{"formula": "freestanding HfO₂ membrane with (111) faces and 6 cation layers, derived from the polar oIII polymorph (Pca2_1)", "case": "[001] polar axis, 1×2 in-plane cell, 2 × (OH⁻ added to the positive side, H⁺ to the negative side), 2 × Hf→Al substitution and 1 × O vacancy in each 90 Å² cell, dopants at mid-thickness", "xc": "LDA on r²SCAN+rVV10 geometries", "remark": "not checked against measurements", "E_sol (α-Al2O3 and m-HfO₂ references) [eV per Al]": 1.683}
{"formula": "freestanding ZrO₂ membrane with (010) faces and 6 cation layers, derived from the polar oIII polymorph (Pca2_1)", "case": "clean 2×1 slab, polar direction c, 1 V_O and 2 substitutional Al on Zr sites per 54 Å² cell, dopants in cation layer 1 (surface)", "xc": "r²SCAN+rVV10", "remark": "not checked against measurements", "E_sol (α-Al2O3 and m-ZrO₂ references) [eV per Al]": 0.227, "doping-induced shift of the dopant-side vacuum level relative to the far-side vacuum level [eV]": -0.56}